Computed values

crystal, space group, system, theory, result
bixbyite-type thallic oxide, -, -, r2SCAN+rVV10, surface energy of the lowest termination of (001) 0.997 J/m²
stannite silver zinc tin sulfide, -, -, r2SCAN+rVV10, surface energy of the lowest termination of (001) 0.508 J/m²
B4Co2V, Immm, face: (0 0 1), r²SCAN, surface energy of the lowest termination of (001) 2.79 J/m²; work function of the lowest termination of (001) 5.12 eV
AgHg2InTe4, I-42m, face: (0 0 1), r²SCAN, surface energy of the lowest termination of (001) 0.13 J/m²
Cd3In3Y2, Pmmm, face: (0 0 1), PBEsol, surface energy of the lowest termination of (001) 0.83 J/m²; work function of the lowest termination of (001) 3.76 eV
Sr2ZnSi2O7, P-421m, face: (0 0 1), r2SCAN+rVV10, surface energy of the lowest termination of (001) 1.33 J/m²